DFT results

Cu, substitutional vanadium, 1 in 27 | DFT-PBEsol | density of states within about 0.4 eV of the Fermi level 0.424 states/eV per atom | spin polarisation near the Fermi level 19.29 % | net spin moment of the cell 2.336 μB | largest spin moment on one atom 1.711 μB
tetragonal Sr2Ni4SnAs3 (P-4m2), Ga_Sn center, 1 in 4 | DFT (r2SCAN) | density of states within about 0.4 eV of the Fermi level 0.611 states/eV per atom
cubic ErNi4Cd (F-43m) | hybrid DFT (HSE06) | density of states within about 0.4 eV of the Fermi level 0.393 states/eV per atom | spin polarisation near the Fermi level -16.45 % | largest spin moment on one atom 2.867 μB
BaSb2P (C2/m), K substituting for Ba, 1 in 8 | DFT-PBEsol | density of states within about 0.4 eV of the Fermi level 0.295 states/eV per atom
Hf2Ni3CuAl2 (P3m1) | HLE17 | density of states within about 0.4 eV of the Fermi level 0.666 states/eV per atom
AlB2-type TiB2 (P6/mmm), Ga_Ti center, 1 in 8 | r2SCAN+SOC | density of states within about 0.4 eV of the Fermi level 0.137 states/eV per atom
TiS (P63/mmc), V substituting for Ti, 1 in 18 | MS-PBEl | density of states within about 0.4 eV of the Fermi level 0.591 states/eV per atom
Hf3Ni4Si2 (P31m) | SCAN | density of states within about 0.4 eV of the Fermi level 0.703 states/eV per atom
hexagonal TiNb2N3 (P-6m2) | OFR2 | density of states within about 0.4 eV of the Fermi level 0.365 states/eV per atom
trigonal Ti2WRu6Al3 (P-3m1), Ag_Ti center, 1 in 6 | SCAN+rVV10 | density of states within about 0.4 eV of the Fermi level 0.270 states/eV per atom
CsCl-type RhIn (Pm-3m) | hybrid DFT (HSE06) | density of states within about 0.4 eV of the Fermi level 0.402 states/eV per atom
NbO-type MoN, F_N center, 1 in 12 | MS-B86bl | density of states within about 0.4 eV of the Fermi level 0.392 states/eV per atom
B1 USb, Sb_i[0] center, 32-atom cell | optB88-vdW | density of states within about 0.4 eV of the Fermi level 2.689 states/eV per atom | spin polarisation near the Fermi level 81.35 % | net spin moment of the cell 41.46 μB | largest spin moment on one atom 2.403 μB
trigonal Pd2Si (P31m), Cd_Pd center (11-fold site), 1 in 18 | hybrid DFT (HSE06) | density of states within about 0.4 eV of the Fermi level 0.119 states/eV per atom
tetragonal BaPdCu5P2 (P4/mmm) | DFT (r2SCAN) | density of states within about 0.4 eV of the Fermi level 0.326 states/eV per atom
tetragonal MnAu4Al2 (I4/mmm), Cu_Mn center, 1 in 4 | hybrid DFT (HSE06) | density of states within about 0.4 eV of the Fermi level 0.266 states/eV per atom | spin polarisation near the Fermi level 0.51 % | net spin moment of the cell 4.123 μB | largest spin moment on one atom 4.229 μB